First-principles data

| Crystal | Symmetry | System | Method | Shortest Re–O bond length, q = 0 [angstrom] | Re off-site displacement, q = 0 [angstrom] |
|---|---|---|---|---|---|
| Zn<sub>2</sub>SnO<sub>4</sub> | P4<sub>1</sub>22, no. 91 | rhenium-on-tin substitution | HSE06 | 2.00 | 0.03 |